Computed values

TaNbN2 [P31m] by PET-OMAD-S (machine-learned potential) => formation energy -1.31 eV per atom
AlScGa4In2O12 [P1] by SevenNet-0 (machine-learned potential) => formation energy -2.16 eV per atom
BiAsS2I2 [Pmc2_1] by PBE+D3(BJ) => formation energy -0.48 eV per atom
Ga5Al3Te2Se2S4 [P1] by DFT-LDA => formation energy -0.58 eV per atom
TiV3Al2C2 [P3m1] by PET-OMat-S (machine-learned potential) => formation energy -0.59 eV per atom
BiCu4As2PS4 [Pm] by DFT (PBEsol) => formation energy -0.17 eV per atom
PdPtSe2S2 [P2_1/c] by DFT (PBE) (remark: doubtful: it includes the strain energy of another functional's geometry) => formation energy -0.26 eV per atom
Zn4Mg3O7 [Cm] by DFT-LDA => formation energy -2.25 eV per atom